rhombohedral SrCa2P (strontium calcium phosphide) (R-3m) by r²SCAN+rVV10 => plasma frequency 1.80 eV, rms Fermi velocity 3.90 ×10⁵ m/s, resistivity times mean free path 62.2 ×10⁻¹⁶ Ω m², lowest plasma frequency 1.62 eV, highest plasma frequency 1.88 eV, resistivity times mean free path along best axis 56.3 ×10⁻¹⁶ Ω m²